Calculated properties

When substitutional vanadium on the tantalum site in Nb2Rh3Ta in P4/mmm (site fraction 1/4) is calculated with PBEsol, the substitution energy is 0.24 eV.
When MgCd2ZnTe4 in Pm is calculated with PBEsol, the lattice constant a is 7.799 angstrom, the b is 4.496 angstrom and the unit cell dimension c is 7.832 angstrom.
When the (001) facet of tetragonal CsO4Tc (13.9-Å-thick slab) is calculated with r²SCAN, the E_vac − E_VBM is 7.65 eV.
When Ti4Nb2Mo in P-1 is calculated with r²SCAN, the mean density of states in a window of roughly ±0.2 eV centred on E_F is 1.228 states/eV per atom.
We ran r²SCAN on a neutral missing barium atom in Ba2Ge3Mg6 in P31m (33-atom supercell, referenced to the pure elements) and found that its ΔE_f is 2.98 eV.
When Sb substituting for Si in SrTiSi2O7 in Cmcm (1 in 8) is calculated with r2SCAN-L, the net μ_spin per cell is 1 μ_B and the largest single-site spin moment (m_max) is 0.274 μ_B.
When C2N4TaZr5 in P-6m2 is calculated with r2SCAN-L, the mean density of states in a window of roughly ±0.4 eV centred on E_F is 0.257 states/eV per atom.
When Ba3Sr3La2In8 in I4/mmm is calculated with HSE06 (remark: doubtful: the cell and its end members may not have kept one structure), the Sr3LaIn4–Ba3LaIn4 mixing energy (P4/mmm endmembers as reference) is 1.512 meV per atom.